Simulation summary

| formula | symmetry | system | theory | remark | result |
|---|---|---|---|---|---|
| amorphous SiO2 with 4.1 OH/nm² | - | band of the O-H stretch of hydrogen-bonded OH bonded to Si (the lower in wavenumber of 2 such; one mode per cell) at the reacting site before the step O-H* + SiMe3(NEt2) → O-SiMe2(NEt2)* + CH4, supercell cross-section 1.5 nm² | rev-vdW-DF2 | such values missed their lab check in r2SCAN+rVV10; one small patch, and a learned potential made the glass | harmonic normal-mode frequency 3288 cm^-1 |
| otherwise H-terminated Si(110) | - | band of the Si-H stretch of SiH bonded to three Si (one mode per cell) at the reacting site after the step Cl* + H* → HCl(g) (at two top atoms that face each other across a trough (Ge-Cl and Ge-H)), supercell cross-section 1.3 nm² | rev-vdW-DF2 | the product may have lower forms | d_avg of the bonds involved in the stretching mode 1.508 Å |
| clean MgO(100) surface | - | F atom (bonded to C, and to Mg of the surface) of intact adsorbed hexafluoroacetylacetone (enol), at a coverage of 0.71/nm² | r²SCAN ΔSCF on r²SCAN+rVV10 geometries | its lab check passed, but had no case like this; at best metastable, as a reacted form is lower; a bond of the surface opens | F 1s BE (vs. E_vac of the adsorbate-free surface, one-point calibration to experiment) 692.85 eV |
| ZB AlN containing 16.7% yttrium (cation basis) | - | stress-free, Al40Y8N48 SQS supercell, one configuration | r²SCAN+rVV10 | not checked against measurements | energy referenced to the wurtzite polymorph 137.8 meV per formula unit |
| alpha-quartz GeO2 | P3121 | sulfur-for-oxygen substitution, charge +1, spin 1/2, about C1 symmetry, nucleus: O with 2 Ge at 1.74 to 1.75 Å, 3.39 Å from the atom with the most spin | HSE06 | a lower, rearranged state exists | a_iso(¹⁷O) -4.53 MHz; ¹⁷O anisotropic HFCC A_aniso (A∥ = A_iso + 2A_aniso) -1.85 MHz; e²qQ/h for ¹⁷O -7.43 MHz; EFG asymmetry parameter η 0.66; spin density integrated over the atom's Voronoi cell 0.013 electrons; s contribution to the site's PAW-sphere spin magnetisation 0.001 electrons |
| reaction Pt(CH3)3(Cp)* → Pt(CH3)2(Cp)* + CH3* on Pt(111) | - | - | harmonic transition-state theory on optB88-vdW//rev-vdW-DF2 | the same calculation in rev-vdW-DF2 missed its lab check on barriers; an adsorbate's ring lies on the surface, and has nearly left its metal | log10(k_rev/s⁻¹) at 300 °C, per site at unit coverages -15.6 |
| gaseous Si(OMe)2 | - | name: dimethoxosilicon | G0W0@ωB97X-D3(BJ)//ωB97X-D3(BJ) | - | binding energy of occupied level 7 counted down from the HOMO, degenerate levels counted once 15.8 eV; binding energy of occupied level 8 counted down from the HOMO, degenerate levels counted once 16.0 eV; binding energy of occupied level 9 counted down from the HOMO, degenerate levels counted once 16.5 eV; binding energy of occupied level 10 counted down from the HOMO, degenerate levels counted once 17.8 eV |
| clean AlN(10-10) surface | - | surface N atom (bonded to Al, and to C of the adsorbate; 1.9 Å above the adsorbate-free surface's top heavy atom) beside reacted W(CO)6 (split into C6O5W (on Al and N) and O (on Al)), at a coverage of 1.08/nm² | r²SCAN ΔSCF on r²SCAN+rVV10 geometries | its lab check passed, but had no case like this; other products may be lower | N 1s BE (vs. E_vac of the adsorbate-free surface, one-point calibration to experiment) 403.15 eV; binding energy offset of the nitrogen 1s photoemission peak from the substrate's own peak 2.05 eV; ΔBE_initial(N 1s) vs. substrate peak 1.81 eV; final-state contribution to the N 1s core-level shift relative to the substrate peak 0.24 eV |
| hydroxylated α-Al2O3(0001) (15.3 bridging OH/nm²) | - | V atom (in Cl2OV; bonded to O and 2 Cl, and to 3 O of the surface) of the adsorbed product of the step O-H* + VOCl3 → O-VOCl2* + HCl, at a coverage of 0.73/nm² | r²SCAN on r²SCAN+rVV10 geometries | the product may have lower forms; less sure, as electrons probably drifted into a level that the hole pulls down | q_Bader(V) with the core hole (hole charge included) 1.82 e; number of electrons gained by the adsorbate on core-hole formation from Bader analysis, which overestimates the charge transfer 0.67 |
| amorphous Si3N4 with NH2 and NH surface densities of 4.3 and 4.3 nm⁻², respectively | - | C atom (in a molecule with no bond to the surface; bonded to 2 H and 2 C; 2.4 Å above the adsorbate-free surface's top heavy atom) of intact adsorbed Ru(EtCp)2, at a coverage of 0.86/nm² | r²SCAN+rVV10 | one small patch, and a learned potential made the glass; the surface is metastable, as it has a lower form | smallest bonded C–H distance 1.09 Å; longest C–H bond length 1.10 Å; minimum C–C bond length 1.50 Å; maximum bond distance r_max(C–C) 1.52 Å |
| zinc-blende GaAs | F-43m | interstitial Fe, net spin 4 μB at charge +2 and 3 μB at charge +1, in a metastable form at charge +1 | HSE06 | such values missed their lab check | lattice relaxation energy in charge state +2, starting from the relaxed structure of charge state +1 0.15 eV; SHR in charge state +2, from the geometry of charge state +1 8.9; ħω_eff, charge state q = +2, along the +2/+1 configuration coordinate 16 meV; lattice relaxation energy in charge state +1, starting from the relaxed structure of charge state +2 0.15 eV; SHR in charge state +1, from the geometry of charge state +2 8.6; ħω_eff, charge state q = +1, along the +2/+1 configuration coordinate 16 meV |
| SiClF3* → SiF3* + Cl* on F-precovered, Si-terminated tetragonal WSi2(112) (9.6 F/nm²) | - | cell cross-section 1.24 nm^2 | optB88-vdW//rev-vdW-DF2 | the same calculation in rev-vdW-DF2 missed its lab check on clean surfaces' barriers; the surface itself rearranges; the layer rearranges into a higher form than its reference, and a lower one may exist; an adsorbed state may be short-lived; the barrier may be too high, as the path starts above the reactants' lowest state; may include a further rebuilding of the surface | Ea,rev (from separately adsorbed products) 1.91 eV |
| ordered AlSb0.125As0.875 | F-43m | ruthenium-for-aluminum substitution, site 16e of an ordered alloy, neighbours 3×As and 1×Sb, ⟨d⟩ = 2.49 Å | HSE06 | - | zero-phonon line for electron capture in charge state +1 0.92 eV; structural relaxation energy after a defect of charge +1 captures an electron 0.20 eV; mean energy of the phonons coupled to electron capture by a center of charge +1 29 meV; Huang–Rhys factor S (lower bound, electron capture, q = +1) 6.9; classical ΔEb for nonradiative electron capture at charge +1 0.64 eV; PL peak position for radiative electron capture by the +1 charge state 0.72 eV |
| clean tantalum (110) surface | - | reaction GeH4 → GeH3* + H* (dissociative adsorption), periodic surface cell, 1.23 nm² | r²SCAN+rVV10 | not checked against measurements; other bonds change too | ΔE_rxn from the separated reactants to the product -4.82 eV |
| reaction Al(dmap)Cl2* → Al(dmap)Cl* + Cl* on Al/Cu-terminated θ-CuAl2(101) | - | dmap: 1-dimethylamino-2-propoxide | harmonic transition-state theory on rev-vdW-DF2 | this method missed its lab check on barriers | log₁₀ of the forward rate constant kf (s⁻¹) at 200 °C 8.8; log₁₀ of the forward rate constant kf (s⁻¹) at 300 °C 9.4; log₁₀ of the forward rate constant kf (s⁻¹) at 400 °C 9.9; log10(k_rev/s⁻¹) at 300 °C, per site at unit coverages 8.5; log10 of the reactive uptake coefficient per gas-surface collision at T = 300 °C 0.0 |
| monolayer GaSe-type AlSe on a polar α-In2Se3-type Ga2Se3 monolayer | - | 1×1 on 1×1 supercell, polar layer strained to match, its dipole pointing toward the GaSe-type AlSe on its fourfold side | optB86b-vdW | not checked against measurements | valence band edge referenced to the upper vacuum level -4.860 eV; CBM energy referenced to the top-surface vacuum level -4.075 eV |
| a-GeSe2 | - | one N2 molecule, at rest in the lowest-energy site of one cell, centered 1.89 Å from the nearest atom of the pristine glass, shortest contact N–Se 3.34 Å | r²SCAN+rVV10 | a learned potential made the glass; counted from a lower form of the glass | highest harmonic eigenfrequency of the guest with the glass immobilised 2480 cm^-1; guest harm. vib. freq. (2nd highest, glass fixed) 120 cm^-1; 3rd highest harmonic frequency of the guest (host atoms fixed) 110 cm^-1; 4th highest harmonic normal-mode frequency of the gas species with the glass network fixed 90 cm^-1; 5th highest harmonic normal-mode frequency of the gas species with the glass network fixed 70 cm^-1; 6th highest harmonic normal-mode frequency of the gas species with the glass network fixed 40 cm^-1 |
| an O vacancy near the interface of HfO2 on Ga-terminated GaAs(001) | - | 2.3 Å into the amorphous HfO2 from interface 2, the lower cation-terminated (001) face of GaAs against HfO2, at a site bonded to 3 Hf | r2SCAN | one site in one model; one charge is only metastable; the defect moves or rebonds away from this site; not converged with the cell's size; a charge may be bound only by the small cell; a lower structure may be missing; the same calculation in HSE06 missed its lab check | (+2/+1) charge transition level above the VBM of GaAs 3.13 eV |
| fourth transition state in the aqueous cleavage of the Si-O bond of Si(OH)F2-OSiH3 (a cluster model of SiO2) by acid hydrolysis with H3O⁺ | - | 2 further explicit waters, etchant at 1 mol/L, associative path; at this point: Si-O breaks | ωB97M-V/SMD//B3LYP-D4 | - | Si-O WBO (bond to leaving group) 0.21; central Si atomic charge (IAO) 2.03 e; charge of the departing O atom in the intrinsic atomic orbital basis -0.86 e |
| Ru | P63/mmc | Cu-S pair (Cu on Ru's site and S on Ru's site), 96-site supercell, 2.36 Å apart, on lattice sites 2.71 Å apart, sharing 4 host neighbours | PBEsol on rescaled r²SCAN geometries | the same calculation in r2SCAN missed its lab check on indium's pairs in Cu and Ag | binding energy (positive for attraction) 0.090 eV |
| bare CoSi2(111), ending in a Si-Co-Si trilayer | - | N atom (bonded to 2 C and Zr, and to Si of the surface; one of 3 alike) of intact adsorbed ZrCp(NMe2)3, coverage 0.91 per nm² | RPBE ΔSCF on r²SCAN+rVV10 geometries | not checked against measurements; partly dissociated, with a bond stretched by over 18% | core-level N 1s binding-energy shift (relative to N bonded to 2 C and Zr in gaseous ZrCp(NMe2)3, a mean over 3 such atoms, after adding the adsorbate-free surface's work function) 1.20 eV |
| amorphous HfO2 with 6.7 F atoms/nm² | - | surface F atom (bonded to Hf; accepting an H bond from O; 1.5 Å below the adsorbate-free surface's top heavy atom) beside intact adsorbed acetic acid, at a coverage of 0.84/nm² | PBEsol ΔSCF on r²SCAN+rVV10 geometries | its lab check passed, but had no case like this; one small patch, and a learned potential made the glass; the surface is metastable, as it has a lower form; at best metastable, as a reacted form is lower; a bond of the surface opens | F 1s BE (vs. E_vac of the adsorbate-free surface, one-point calibration to experiment) 690.93 eV |
| Pb on 1L 1T-PtSe2 (one adsorbed atom) | - | - | r²SCAN+rVV10 | this method missed its lab check on barriers; may depend on the cell and k-mesh | surface migration energy by the hopping mechanism, easiest direction 0.056 eV |
| Ti-doped ZnO (P63mc, 6.25% of Zn sites substituted, 2.6×10²¹ cm⁻³) | - | neutral dopants repeated periodically, r2SCAN lattice constants of the undoped host, site symmetry m (Cs), SOC neglected | HSE06 on r²SCAN geometries | not checked against measurements; another form is close in energy, and other methods may prefer it | mean energy of the second-lowest majority-spin Ti d level in the conduction band above the valence band edge 5.19 eV; lowest energy of the second-lowest majority-spin Ti d-like level lying in the conduction band, measured from the valence-band maximum 5.12 eV; upper edge of the second-lowest majority-spin Ti d resonance in the conduction band relative to the VBM 5.24 eV; filling of the second-lowest majority-spin Ti d level in the conduction band 0.0 %; on-site Ti contribution to the second-lowest majority-channel Ti d state in the conduction band 83 % |